DFT results

crystal & symmetry & theory & result \\
\hline
Be1 Cu2 Sn1 Te4 & I4̄2m, tetragonal & hybrid DFT (HSE06) & calculated smallest direct gap 0.41 eV \\
Li2ZnSnSe4 & I-4 & r2SCAN+rVV10 & G 16 GPa; Young's modulus 43 GPa \\
Ga2 Si1 Te1 & I4̄2d, tetragonal & hybrid DFT (HSE06) & calculated smallest direct gap 1.56 eV \\
V8O & P42/mnm & DFT (r2SCAN) & E_form -0.55 eV atom⁻¹ \\